DFT results

Within HSE06 at r2SCAN's lattice, a N–Si defect pair (N(O)–Si(Y)) in C-type yttrium oxide (charge +3, C1 symmetry) is found to have a d(N–O) at the defect of 1.375 Å and an average Si–O bond length over 3 bonds to the defect Si of 1.644 Å. Within r2SCAN meta-GGA, a Mg–Se defect pair (Mg(Ga)–Se(As)) in zinc-blende gallium arsenide (#216) (charge 0) is found to have an average partial charge from Bader analysis of 3 gallium atoms 3.1 Å away from the defect center of 0.72 e, an average partial charge from Bader analysis of 3 arsenic atoms 3.2 Å away from the defect center of -0.94 e, an average partial charge from Bader analysis of 5 arsenic atoms 4.2 Å away from the defect center of -0.67 e, an average partial charge from Bader analysis of 3 arsenic atoms 5.0 Å away from the defect center of -0.66 e and an average partial charge from Bader analysis of 2 gallium atoms 5.1 Å away from the defect center of 0.67 e. Mn at the Σ3(112)[11̄0] symmetric tilt GB in fcc Cu (substituting for Cu, 3.19 solute atoms per nm²) was studied in LDA + Landauer transport (remark: the same calculation in r2SCAN missed its lab check on pure metals' clean boundaries; what a magnetic solute adds depends strongly on the functional; may not be converged), where its spin-up channel area-specific resistance equals 0.232 fΩ m² and its specific resistance, ↓ spin channel only equals 0.730 fΩ m². Within r2SCAN meta-GGA, a N–vacancy defect pair (N(O)–V(In)) in cubic indium oxide (on the In site with 6 O neighbours at a mean 2.19 Å, net spin 1 μB at charge +1 and 2 μB at charge 0, in a metastable form at charge +1) (remark: one charge is never the lowest (negative U); such energies were too low in their lab check) is found to have a vertical excitation energy from the defect level to the CBM, initial charge state 0 of 1.54 eV.